{"compound": "Al2Cu", "space_group": "I4/mcm", "system": "unsupported (110) film with a thickness of 0.57 nm, made, 5-layer slab, Al-terminated on both sides, outermost Al–Al interlayer spacing 1.35 Å before relaxation, ordered H adlayer on the top surface at 4.9 atoms/nm², transport along [1-1-1] at 300 K", "method": "r²SCAN", "remark": "not checked against measurements", "ballistic electrical conductance per unit width with a rigid -0.2 eV shift of the Fermi level [G₀/nm]": 4.87, "ballistic electrical conductance per unit width with a rigid -0.1 eV shift of the Fermi level [G₀/nm]": 5.85, "ballistic electrical conductance per unit width with a rigid +0.1 eV shift of the Fermi level [G₀/nm]": 5.06, "ballistic electrical conductance per unit width with a rigid +0.2 eV shift of the Fermi level [G₀/nm]": 3.70}
{"compound": "MoSi2", "space_group": "I4/mmm", "system": "unsupported (110) film with a thickness of 0.23 nm, made, 1 atom thick, at 300 K, current in the [1-1-1] direction", "method": "r²SCAN", "remark": "not checked against measurements; magnetic here, unlike the bulk, perhaps spuriously", "ballistic conductance per unit width G/W [G₀/nm]": 4.88, "Sharvin conductance per unit area [×10¹⁵ S/m²]": 1.67, "Sharvin conductance per unit area relative to the bulk value": 12.3, "bulk-normalized conductivity (CRTA, same τ as bulk)": 16.1, "percentage of ballistic conductance carried by majority-spin electrons [%]": 46}
{"compound": "Ru", "space_group": "P6_3/mmc", "system": "unsupported (10-10) film with a thickness of 0.7 nm, made, 6-atomic-layer slab, Ru termination on both sides, each cut 0.78 Å above the adjacent layer, 300 K, current ∥ [0001]", "method": "PBEsol + non-self-consistent spin-orbit coupling on rescaled r2SCAN geometries", "remark": "not checked against measurements; functionals differ widely on its moments", "ballistic conductance per unit width G/W [G₀/nm]": 12.0, "Sharvin conductance per unit area [×10¹⁵ S/m²]": 1.33, "Sharvin conductance per unit area relative to the bulk value": 0.798, "bulk-normalized conductivity (CRTA, same τ as bulk)": 0.363}
{"compound": "NiSi", "space_group": "Pnma", "system": "unsupported (100) film with a thickness of 1.28 nm, made, 20 atomic planes, Si termination top and bottom, bulk-truncated d12(Si–Ni) = 0.87 Å, 300 K, I ∥ [001]", "method": "RPBE on rescaled r2SCAN geometries", "remark": "not checked against measurements", "ballistic electrical conductance per unit width with a rigid -0.2 eV shift of the Fermi level [G₀/nm]": 6.42, "ballistic electrical conductance per unit width with a rigid -0.1 eV shift of the Fermi level [G₀/nm]": 6.00, "ballistic electrical conductance per unit width with a rigid +0.1 eV shift of the Fermi level [G₀/nm]": 5.38, "ballistic electrical conductance per unit width with a rigid +0.2 eV shift of the Fermi level [G₀/nm]": 5.52}
{"compound": "CoSi2", "space_group": "Fm-3m", "system": "unsupported (111) film with a thickness of 3.99 nm, made, 39 atomic planes, Si termination top and bottom, bulk-truncated d12(Si–Co) = 0.77 Å, 300 K, I ∥ [1-21]", "method": "RPBE on rescaled r2SCAN geometries", "remark": "not checked against measurements", "ballistic conductance per unit width G/W [G₀/nm]": 38.0, "Sharvin conductance per unit area [×10¹⁵ S/m²]": 0.729, "Sharvin conductance per unit area relative to the bulk value": 0.914, "bulk-normalized conductivity (CRTA, same τ as bulk)": 0.762}
{"compound": "Rh", "space_group": "Fm-3m", "system": "free-standing 0.44 nm thick (111) film, 2 atomic layers, 300 K, current along [10-1]", "method": "r²SCAN", "remark": "not checked against measurements; the relaxation wasn't fully converged; magnetic here, unlike the bulk, perhaps spuriously; its moments are unsure; another spin state competes", "ballistic conductance per unit width G/W [G₀/nm]": 11.4, "Sharvin conductance per unit area [×10¹⁵ S/m²]": 2.02, "Sharvin conductance per unit area relative to the bulk value": 0.872, "bulk-normalized conductivity (CRTA, same τ as bulk)": 0.671, "percentage of ballistic conductance carried by majority-spin electrons [%]": 48}
{"compound": "MoP", "space_group": "P-6m2", "system": "unsupported (0001) film with a thickness of 0.8 nm, made, conduction along [1-100] at 300 K, 5 layers of atoms, each face ending in phosphorus", "method": "r²SCAN", "remark": "not checked against measurements", "ballistic electrical conductance per unit width with a rigid -0.2 eV shift of the Fermi level [G₀/nm]": 11.1, "ballistic electrical conductance per unit width with a rigid -0.1 eV shift of the Fermi level [G₀/nm]": 10.9, "ballistic electrical conductance per unit width with a rigid +0.1 eV shift of the Fermi level [G₀/nm]": 5.81, "ballistic electrical conductance per unit width with a rigid +0.2 eV shift of the Fermi level [G₀/nm]": 4.18}
{"compound": "Ir", "space_group": "Fm-3m", "system": "unsupported (111) film with a thickness of 1.11 nm, made, 5 layers of atoms, upper face decorated with ordered oxygen adatoms (7.8 nm⁻²), J ∥ [1-21], T = 300 K", "method": "RPBE on rescaled r2SCAN geometries", "remark": "not checked against measurements", "ballistic electrical conductance per unit width with a rigid -0.2 eV shift of the Fermi level [G₀/nm]": 21.0, "ballistic electrical conductance per unit width with a rigid -0.1 eV shift of the Fermi level [G₀/nm]": 21.1, "ballistic electrical conductance per unit width with a rigid +0.1 eV shift of the Fermi level [G₀/nm]": 20.2, "ballistic electrical conductance per unit width with a rigid +0.2 eV shift of the Fermi level [G₀/nm]": 18.7}
{"compound": "Nb", "space_group": "Im-3m", "system": "free-standing 0.23 nm thick (110) film, 1 atomic layer, 300 K, current along [1-1-1]", "method": "RPBE on rescaled r2SCAN geometries", "remark": "not checked against measurements", "ballistic conductance per unit width G/W [G₀/nm]": 7.42, "Sharvin conductance per unit area [×10¹⁵ S/m²]": 2.43, "Sharvin conductance per unit area relative to the bulk value": 1.32, "bulk-normalized conductivity (CRTA, same τ as bulk)": 1.41}
{"compound": "ScAl3", "space_group": "Pm-3m", "system": "unsupported (111) film with a thickness of 0.71 nm, made, 3 layers of atoms, upper face decorated with ordered fluorine adatoms (3.5 nm⁻²), J ∥ [10-1], T = 300 K", "method": "PBEsol on rescaled r2SCAN geometries", "remark": "not checked against measurements", "ballistic electrical conductance per unit width with a rigid -0.2 eV shift of the Fermi level [G₀/nm]": 3.59, "ballistic electrical conductance per unit width with a rigid -0.1 eV shift of the Fermi level [G₀/nm]": 2.49, "ballistic electrical conductance per unit width with a rigid +0.1 eV shift of the Fermi level [G₀/nm]": 3.70, "ballistic electrical conductance per unit width with a rigid +0.2 eV shift of the Fermi level [G₀/nm]": 3.59}
{"compound": "AlRu", "space_group": "Pm-3m", "system": "unsupported (111) film with a thickness of 0.78 nm, made, conduction along [10-1] at 300 K, ordered array of 6.5 fluorine adatoms per nm² on the upper face of 9 atomic layers ending in aluminum on both sides", "method": "r²SCAN", "remark": "not checked against measurements", "ballistic conductance per unit width G/W [G₀/nm]": 5.62, "Sharvin conductance per unit area [×10¹⁵ S/m²]": 0.562, "Sharvin conductance per unit area relative to the bulk value": 0.413, "bulk-normalized conductivity (CRTA, same τ as bulk)": 0.233, "fraction of the adsorbate-free film's ballistic conductance along the same lattice direction": 1.13}
{"compound": "Cu", "space_group": "Fm-3m", "system": "unsupported (110) film with a thickness of 0.76 nm, made, 6 layers of atoms, upper face decorated with ordered fluorine adatoms (5.5 nm⁻²), J ∥ [1-10], T = 300 K", "method": "PBEsol on rescaled r2SCAN geometries", "remark": "not checked against measurements", "ballistic electrical conductance per unit width with a rigid -0.2 eV shift of the Fermi level [G₀/nm]": 7.82, "ballistic electrical conductance per unit width with a rigid -0.1 eV shift of the Fermi level [G₀/nm]": 7.67, "ballistic electrical conductance per unit width with a rigid +0.1 eV shift of the Fermi level [G₀/nm]": 8.94, "ballistic electrical conductance per unit width with a rigid +0.2 eV shift of the Fermi level [G₀/nm]": 8.09}
{"compound": "Pt", "space_group": "Fm-3m", "system": "unsupported (100) film with a thickness of 1.18 nm, made, number of atomic layers: 6, T: 300 K, transport axis: [001]", "method": "r2SCAN on rescaled PBEsol geometries", "remark": "not checked against measurements", "ballistic electrical conductance per unit width with a rigid -0.2 eV shift of the Fermi level [G₀/nm]": 27.6, "ballistic electrical conductance per unit width with a rigid -0.1 eV shift of the Fermi level [G₀/nm]": 25.6, "ballistic electrical conductance per unit width with a rigid +0.1 eV shift of the Fermi level [G₀/nm]": 19.5, "ballistic electrical conductance per unit width with a rigid +0.2 eV shift of the Fermi level [G₀/nm]": 18.5}
{"compound": "Mo", "space_group": "Im-3m", "system": "unsupported (100) film with a thickness of 1.1 nm, made, 7 layers of atoms, upper face decorated with ordered fluorine adatoms (10.1 nm⁻²), J ∥ [001], T = 300 K", "method": "PBEsol on rescaled r2SCAN geometries", "remark": "not checked against measurements", "ballistic electrical conductance per unit width with a rigid -0.2 eV shift of the Fermi level [G₀/nm]": 12.5, "ballistic electrical conductance per unit width with a rigid -0.1 eV shift of the Fermi level [G₀/nm]": 12.7, "ballistic electrical conductance per unit width with a rigid +0.1 eV shift of the Fermi level [G₀/nm]": 13.9, "ballistic electrical conductance per unit width with a rigid +0.2 eV shift of the Fermi level [G₀/nm]": 13.6}
{"compound": "NiAl", "space_group": "Pm-3m", "system": "free-standing 0.61 nm thick (110) film, 3 atomic layers, with 8.6 O atoms/nm² adsorbed in an ordered layer on the top face, 300 K, current along [1-10]", "method": "PBEsol on rescaled r2SCAN geometries", "remark": "not checked against measurements", "ballistic conductance per unit width G/W [G₀/nm]": 3.21, "Sharvin conductance per unit area [×10¹⁵ S/m²]": 0.409, "Sharvin conductance per unit area relative to the bulk value": 0.397, "bulk-normalized conductivity (CRTA, same τ as bulk)": 0.223, "fraction of the adsorbate-free film's ballistic conductance along the same lattice direction": 0.464}
{"compound": "TiSi2", "space_group": "Fddd", "system": "unsupported (001) film with a thickness of 1.07 nm, made, axes chosen so that a < b < c, 5-atomic-layer slab, ordered fluorine overlayer on the upper surface, coverage 5.1 atoms nm⁻², 300 K, current in the [1-10] direction", "method": "r²SCAN", "remark": "not checked against measurements", "ballistic conductance per unit width G/W [G₀/nm]": 4.40, "Sharvin conductance per unit area [×10¹⁵ S/m²]": 0.320, "Sharvin conductance per unit area relative to the bulk value": 0.515, "bulk-normalized conductivity (CRTA, same τ as bulk)": 0.339}
{"compound": "NiSi2", "space_group": "Fm-3m", "system": "unsupported (111) film with a thickness of 1.24 nm, made, 12 atomic layers, Si termination top and bottom, bulk-truncated d12(Si–Ni) = 0.78 Å, ordered O adatoms (8 nm⁻²) on the top face only, 300 K, I ∥ [10-1]", "method": "r²SCAN", "remark": "not checked against measurements", "ballistic conductance per unit width G/W [G₀/nm]": 6.54, "Sharvin conductance per unit area [×10¹⁵ S/m²]": 0.407, "Sharvin conductance per unit area relative to the bulk value": 0.739, "bulk-normalized conductivity (CRTA, same τ as bulk)": 0.534, "fraction of the adsorbate-free film's ballistic conductance along the same lattice direction": 0.850}
{"compound": "Al", "space_group": "Fm-3m", "system": "unsupported (111) film with a thickness of 1.15 nm, made, 5 layers of atoms, upper face decorated with ordered chlorine adatoms (7.3 nm⁻²), J ∥ [10-1], T = 300 K", "method": "r²SCAN", "remark": "not checked against measurements; the adsorbed atoms are so close that they probably repel and overlap", "ballistic electrical conductance per unit width with a rigid -0.2 eV shift of the Fermi level [G₀/nm]": 13.5, "ballistic electrical conductance per unit width with a rigid -0.1 eV shift of the Fermi level [G₀/nm]": 13.1, "ballistic electrical conductance per unit width with a rigid +0.1 eV shift of the Fermi level [G₀/nm]": 14.4, "ballistic electrical conductance per unit width with a rigid +0.2 eV shift of the Fermi level [G₀/nm]": 14.3}
{"compound": "WSi2", "space_group": "I4/mmm", "system": "unsupported (001) film with a thickness of 1.95 nm, made, 15 atomic planes, Si termination top and bottom, bulk-truncated d12(Si–W) = 1.29 Å, 300 K, I ∥ [010]", "method": "RPBE on rescaled r2SCAN geometries", "remark": "not checked against measurements", "ballistic electrical conductance per unit width with a rigid -0.2 eV shift of the Fermi level [G₀/nm]": 9.34, "ballistic electrical conductance per unit width with a rigid -0.1 eV shift of the Fermi level [G₀/nm]": 7.52, "ballistic electrical conductance per unit width with a rigid +0.1 eV shift of the Fermi level [G₀/nm]": 7.35, "ballistic electrical conductance per unit width with a rigid +0.2 eV shift of the Fermi level [G₀/nm]": 9.84}
{"compound": "RhAl", "space_group": "Pm-3m", "system": "free-standing 0.63 nm thick (110) film, 3 atomic layers, with 8 H atoms/nm² adsorbed in an ordered layer on the top face, 300 K, current along [001]", "method": "RPBE on rescaled r2SCAN geometries", "remark": "not checked against measurements", "ballistic electrical conductance per unit width with a rigid -0.2 eV shift of the Fermi level [G₀/nm]": 6.14, "ballistic electrical conductance per unit width with a rigid -0.1 eV shift of the Fermi level [G₀/nm]": 5.95, "ballistic electrical conductance per unit width with a rigid +0.1 eV shift of the Fermi level [G₀/nm]": 5.91, "ballistic electrical conductance per unit width with a rigid +0.2 eV shift of the Fermi level [G₀/nm]": 5.69}
{"compound": "AlPt", "space_group": "P2_13", "system": "unsupported (110) film with a thickness of 0.34 nm, made, 6 atomic layers, Al termination top and bottom, bulk-truncated d12 = 0.65 Å to the mixed Al/Pt layer, 300 K, I ∥ [1-10]", "method": "r²SCAN", "remark": "not checked against measurements", "ballistic electrical conductance per unit width with a rigid -0.2 eV shift of the Fermi level [G₀/nm]": 2.11, "ballistic electrical conductance per unit width with a rigid -0.1 eV shift of the Fermi level [G₀/nm]": 2.17, "ballistic electrical conductance per unit width with a rigid +0.1 eV shift of the Fermi level [G₀/nm]": 2.79, "ballistic electrical conductance per unit width with a rigid +0.2 eV shift of the Fermi level [G₀/nm]": 2.77}
{"compound": "AlMo3", "space_group": "Pm-3n", "system": "unsupported (100) film with a thickness of 0.43 nm, made, transport at 300 K along the in-plane <100> axis of higher resistivity, slab of 3 atomic layers ending in Al/Mo planes on both sides", "method": "r²SCAN", "remark": "not checked against measurements; magnetic here, unlike the bulk, perhaps spuriously; functionals differ widely on its moments", "ballistic electrical conductance per unit width with a rigid -0.2 eV shift of the Fermi level [G₀/nm]": 4.98, "ballistic electrical conductance per unit width with a rigid -0.1 eV shift of the Fermi level [G₀/nm]": 4.90, "ballistic electrical conductance per unit width with a rigid +0.1 eV shift of the Fermi level [G₀/nm]": 4.00, "ballistic electrical conductance per unit width with a rigid +0.2 eV shift of the Fermi level [G₀/nm]": 3.96}
{"compound": "TaAs", "space_group": "I4_1md", "system": "unsupported (100) film with a thickness of 1.21 nm, made, number of atomic layers: 7, T: 300 K, transport axis: [010]", "method": "RPBE on rescaled r2SCAN geometries", "remark": "not checked against measurements; functionals differ widely on its moments", "ballistic conductance per unit width G/W [G₀/nm]": 2.94, "Sharvin conductance per unit area [×10¹⁵ S/m²]": 0.187, "Sharvin conductance per unit area relative to the bulk value": 4.62, "bulk-normalized conductivity (CRTA, same τ as bulk)": 2.37, "percentage of ballistic conductance carried by majority-spin electrons [%]": 51}
{"compound": "AlIr", "space_group": "Pm-3m", "system": "unsupported (110) film with a thickness of 1.06 nm, made, 5 layers of atoms, upper face decorated with ordered chlorine adatoms (7.9 nm⁻²), J ∥ [1-10], T = 300 K", "method": "PBEsol + non-self-consistent spin-orbit coupling on rescaled r2SCAN geometries", "remark": "not checked against measurements; the adsorbed atoms are so close that they probably repel and overlap", "ballistic electrical conductance per unit width with a rigid -0.2 eV shift of the Fermi level [G₀/nm]": 4.97, "ballistic electrical conductance per unit width with a rigid -0.1 eV shift of the Fermi level [G₀/nm]": 5.07, "ballistic electrical conductance per unit width with a rigid +0.1 eV shift of the Fermi level [G₀/nm]": 4.31, "ballistic electrical conductance per unit width with a rigid +0.2 eV shift of the Fermi level [G₀/nm]": 3.83}